Computed values

Calculations on an In atom (bonded to 5 O; to 6 O without the defect; 2.29 Å from the defect) at an O vacancy (charge 0; the missing O was bonded to 3 In and 1 Zn; nearest metals Zn at 1.6 Å, In at 1.6 Å, In at 2.3 Å, In at 2.5 Å and Ga at 3.6 Å) in amorphous InGaZnO4 (a-InGaZnO4) with LAK on r2SCAN geometries (remark: such values missed their lab check, which had only other elements; a learned potential made the glass) yield a quadrupole coupling C_Q of ¹¹⁵In of 203 MHz.